Computed values

corundum-type In2O3 (space group No. 167); DFT (PBEsol); effective mass of electrons 0.16 mₑ [experiment: In2O3 (cubic, Ia-3): electron mass 0.3 m_e]